{"compound": "GaP (gallium(III) phosphide)", "system": "Cu-on-Ga substitution (Cu(Ga)), charge -1, spin 1/2, about C1 symmetry, nucleus: Cu with 4 P at 2.29 to 2.30 Å, part of the defect and with the most spin", "method": "PBEsol on HSE06 geometries", "remark": "not checked against measurements; rough, as it's sensitive to the k-mesh", "⁶³Cu quadrupole coupling constant CQ [MHz]": -34.4}
{"compound": "hexagonal lanthana", "system": "Cu-on-La substitution (Cu(La)), charge +1, spin 1/2, about C1 symmetry, nucleus: Cu with 4 O at 1.84 to 1.88 Å and 2 La at 3.21 Å, part of the defect, 3.65 Å from the atom with the most spin", "method": "hybrid DFT (HSE06)", "remark": "not checked against measurements; a lower, rearranged state exists", "⁶³Cu quadrupole coupling constant CQ [MHz]": 75.7, "quadrupole asymmetry parameter": 0.10}